{"compound": "KS₂V", "space_group": "R3m", "method": "PBEsol", "density [g/cm³]": 3.219, "mean NN distance [Å]": 2.591, "a [Å]": 3.591, "unit-cell parameter c [Å]": 21.37, "average distance from the K site to its 6 nearest neighbors [Å]": 3.077}
{"compound": "MnSe", "space_group": "P6₃/mmc", "system": "udud magnetic order", "method": "HISS", "remark": "doubtful: the result may owe much to the strain of another method's geometry", "relative total energy (ferromagnetic start = 0) [meV per Mn atom]": -241.4}
{"compound": "CrAs2", "space_group": "P-6m2", "method": "vdW-DF3-opt1", "volume [A^3/atom]": 17}
{"compound": "KS₂ScSe₂Si", "space_group": "P2₁", "method": "PBEsol", "remark": "doubtful", "electron effective mass [mₑ]": 1.41}